formula  space group  system  method  remark  result
Hf3VTe8  R-3m  sheet, 1 layer  GAM  doubtful: it includes the strain energy of another functional's geometry  formation energy from the elements -0.2 eV per atom
tetragonal K2NiO2(110)  I4/mmm, tetragonal  slab thickness = 11.1 Å  r2SCAN+rVV10  -  surface formation energy 0.3 J/m²
D019 Fe3Ga(10-10)  -  slab thickness = 13.2 Å  r2SCAN  doubtful: it includes the strain energy of another functional's geometry  surface formation energy 1.8 J/m²
hexagonal ScCr6Ge6(10-11)  P6/mmm, hexagonal  slab thickness = 11.5 Å  r2SCAN+rVV10  doubtful: the cells may be in different spin or electronic states, so their differences needn't come from the stated change  surface formation energy 2.1 J/m²
wurtzite MgTe  P63mc  Nb substituting for Mg, 1 in 24  r2SCAN+D3(BJ)  -  net spin magnetic moment per cell 3 Bohr magnetons; largest local magnetic moment (spin contribution) 2.148 Bohr magnetons
rhombohedral Ta5W2(0001)  R-3m, rhombohedral  slab thickness = 13.0 Å  BEEF-vdW  doubtful: it includes the strain energy of another functional's geometry  surface formation energy 3.3 J/m²
tetragonal CrGeO4(110)  I41md, tetragonal  slab thickness = 6.6 Å  r2SCAN  -  surface formation energy 1.3 J/m²
Zr2Si2TeS  P4mm  -  PBEsol  -  V/N 19 Å³ per atom
tetragonal MoNi2Zn(110)  P4/mmm, tetragonal  slab thickness = 9.3 Å  LDA  -  workfunction 4.8 eV
Ag5Al  -  film with its surfaces parallel to the (10-10) planes, approximately 9 Å in thickness, {11-20}-oriented in the parent hexagonal frame, copper in place of the outermost silver  r2SCAN  doubtful  electronic density of states near the Fermi level (within about 0.2 eV) 0.332 states/eV per atom
NiAu6Cu5  Immm  (001) surface, 11.9 Å film  HSE03  -  electronic density of states near the Fermi level (within about 0.2 eV) 0.284 states/eV per atom
rhombohedral ordered In0.5Al0.5N  R3m, rhombohedral  N-site C (next to 1 Al and 3 In), on 1 of 16 sublattice sites  LDA  -  calculated energy gap between occupied and unoccupied states 0.000 eV
SnZr2MoS8  C2/m  neutral S vacancy (next to 1 Sn and 2 Zr), 24-atom cell  PBEsol  -  electronic density of states near the Fermi level (within about 0.4 eV) 0.368 states/eV per atom
tetragonal Rh5Pt3(110)  P4/mmm, tetragonal  slab thickness = 3.8 Å  r2SCAN  -  average nearest-neighbour interatomic distance 2.596 Å; height difference between the highest and lowest nuclei in the film 1.861 Å; min. internuclear distance 2.556 Å
monoclinic TiMoS2Se2  Pm, monoclinic  -  r2SCAN  doubtful: it includes the strain energy of another functional's geometry  formation energy from the elements -1.0 eV per atom
CsH2I  Pmmn  Te substituting for I, 1 in 8  HSEsol  -  calculated largest gap near E_F 3.008 eV; calculated energy gap between occupied and unoccupied states 1.206 eV; net spin magnetic moment per cell 1 Bohr magnetons; largest local magnetic moment (spin contribution) 0.563 Bohr magnetons